DFT results

α-cristobalite SiO2(101) with 4.9 single silanols per nm², etch step (*O)3SiF + H2O(g) → (*O)2SiF(OH) + *OH (H2O breaking the Si-O back bond; biaxially strained by -2%), 1.57 nm² cell by HSE06-D3(BJ)//r2SCAN+rVV10 (remark: not checked against measurements) → initial-state adsorption energy E<sub>ad</sub> (negative for binding) -0.66 eV, energy change on forming the product from the separated reactants 0.04 eV, relative energy of the product at the best site found (separated reactants as zero) -0.14 eV